Computed values

- OH-terminated amorphous Ta₂O₅ (4.7 OH nm⁻²), surface O atom (bonded to 2 H and Ta; donating an H bond to O; 2.0 Å below the adsorbate-free surface's top heavy atom) beside reacted SiCl4 (split into Cl3Si (on O) and Cl (with no bond to the surface)), θ = 0.79 nm⁻²: r2SCAN+rVV10 (remark: one small patch, and a learned potential made the glass; the surface is metastable, as it has a lower form; other products may be lower) length of the shortest oxygen–hydrogen bond 0.96 angstrom, longest O–H bond 0.97 angstrom, d(O–Ta) 2.28 angstrom, H···O distance as donor D in D–H···O 2.17 angstrom